At the LDA level, beta-MgCl2 (P-3m1) shows a calculated direct gap Eg,dir of 5.176 eV. In the lab, MgCl2 (R-3m) shows a band gap of 9.2 eV.
At the B3LYP level, Pb2HfTiO6 (Amm2, no. 38) shows a calculated direct gap Eg,dir of 3.907 eV.
At the GW (G₀W₀@PBE) level, Li2ClF (P4/mmm) (+3% uniaxial strain along [100]) shows a calculated direct gap Eg,dir of 9.623 eV.
At the HSE level, ZrPtS4 (C2/m, no. 12) shows a calculated direct gap Eg,dir of 1.692 eV.